Computed values

AuCu4Sb [F-43m, #216]
functional: r²SCAN
absorption of a small sphere in water (400 to 700 nm): 17 μm²/μm³
absorption of a small sphere in water (700 to 1350 nm): 2.4 μm²/μm³

thulium antimonide [Pm-3m, #221]
functional: r2SCAN+rVV10
absorption of a small sphere in water (400 to 700 nm): 14 μm²/μm³
absorption of a small sphere in water (700 to 1350 nm): 12 μm²/μm³

Sc4Pt2Zn3 [P-3m1]
functional: r²SCAN
absorption of a small sphere in water (400 to 700 nm): 24 μm²/μm³
absorption of a small sphere in water (700 to 1350 nm): 4.6 μm²/μm³

IrRhCuS4 [Imma, #74]
functional: r²SCAN
absorption of a small sphere in water (400 to 700 nm): 10 μm²/μm³
absorption of a small sphere in water (700 to 1350 nm): 5.3 μm²/μm³

CuRhBa2Sb2 [P-6m2, #187]
functional: r2SCAN+rVV10
absorption of a small sphere in water (400 to 700 nm): 22 μm²/μm³
absorption of a small sphere in water (700 to 1350 nm): 8.3 μm²/μm³

SnGa4Ag3Ca2 [P-4m2, #115]
functional: r²SCAN
absorption of a small sphere in water (400 to 700 nm): 16 μm²/μm³
absorption of a small sphere in water (700 to 1350 nm): 6.9 μm²/μm³

Hf2WGa2 [P4/mbm]
functional: r²SCAN
absorption of a small sphere in water (400 to 700 nm): 12 μm²/μm³
absorption of a small sphere in water (700 to 1350 nm): 7.2 μm²/μm³

Ti3W2MoB4 [Amm2]
functional: r²SCAN
absorption of a small sphere in water (400 to 700 nm): 11 μm²/μm³
absorption of a small sphere in water (700 to 1350 nm): 4.5 μm²/μm³